Calculated properties

Q: What does r²SCAN give for Ag2GaSn in P4/mmm?
A: The Re εr at 633 nm wavelength is -20 and the imaginary dielectric function ε2(633 nm) is 16.

Task: estimate the r2SCAN+rVV10 result for Sn₆PTe₃S₂ in #12.
Answer: Re εr at 633 nm wavelength -2.9 and imaginary dielectric function ε2(633 nm) 52

Task: estimate the r²SCAN result for YZn₂Si₂ in #139.
Answer: Re εr at 633 nm wavelength -6.3 and imaginary dielectric function ε2(633 nm) 23

Q: What does r²SCAN give for IrAu₂Zn₈ in #71?
A: The Re εr at 633 nm wavelength is -8.4 and the imaginary dielectric function ε2(633 nm) is 17.

Task: estimate the r²SCAN result for Rh₅Be₆Zn in #71.
Answer: Re εr at 633 nm wavelength 0.92 and imaginary dielectric function ε2(633 nm) 18

Task: estimate the r²SCAN result for YPtGe in #62.
Answer: Re εr at 633 nm wavelength 3.1 and imaginary dielectric function ε2(633 nm) 14

Q: What does r2SCAN+rVV10 give for Sr₄LaSe₅ in #139?
A: The Re εr at 633 nm wavelength is 3.2 and the imaginary dielectric function ε2(633 nm) is 0.60.

Q: What does r²SCAN give for LaRh3BP in Cmcm?
A: The Re εr at 633 nm wavelength is 6.4 and the imaginary dielectric function ε2(633 nm) is 18.

Q: What does r2SCAN+rVV10 give for Ba₄Bi₅As₂ in #10?
A: The Re εr at 633 nm wavelength is -3.5 and the imaginary dielectric function ε2(633 nm) is 10.

Q: What does r²SCAN give for MgZr2Ir3 in P4/mmm?
A: The Re εr at 633 nm wavelength is 0.67 and the imaginary dielectric function ε2(633 nm) is 23.

Q: What does r²SCAN give for TaWMo in #156?
A: The Re εr at 633 nm wavelength is -2.1 and the imaginary dielectric function ε2(633 nm) is 25.

Q: What does r²SCAN give for LaPd₂PtSi in #107?
A: The Re εr at 633 nm wavelength is 0.80 and the imaginary dielectric function ε2(633 nm) is 19.

Q: What does r²SCAN give for Pd₄Cu₂B in #12?
A: The Re εr at 633 nm wavelength is -8.3 and the imaginary dielectric function ε2(633 nm) is 14.

Q: What does r²SCAN give for SnGe7 in P-43m?
A: The Re εr at 633 nm wavelength is 16 and the imaginary dielectric function ε2(633 nm) is 15.

Q: What does r²SCAN give for Sc₄Pt₂Zn₃ in #164?
A: The Re εr at 633 nm wavelength is -8.5 and the imaginary dielectric function ε2(633 nm) is 14.

Task: estimate the r²SCAN result for CaCo₄Si₆ in #121.
Answer: Re εr at 633 nm wavelength 18 and imaginary dielectric function ε2(633 nm) 15